First-principles data

DFT (PBE) run on NbRh intermetallic [Pmma], (011) surface plane finished: γ_surf = 2.13 J m-2